substitutional N at the O site in low-density amorphous InGaZnO<sub>4</sub> (ρ = 4.75 g/cm³), at an O site originally bonded to Ga at 1.83 Å, Ga at 1.85 Å, Zn at 1.90 Å
functional: HSE06 hybrid DFT
remark: a learned potential made the glass; not checked against measurements, and a related check on crystals missed; a single hole may be bound too weakly; one site in one model; includes a lasting rearrangement of the glass
transition level below conduction band (+1/0): 1.44 eV
transition level above valence band (+1/0): 1.16 eV